Crystal & Space group & Functional & Cell volume per atom [Å³/atom] \\
\hline
InGaN2 & P3m1 & revTPSS & 13.6 \\
CuAu-ordered GaP0.5As0.5 & P-4m2, No. 115 & GFN1-xTB (tight binding) & 23.2 \\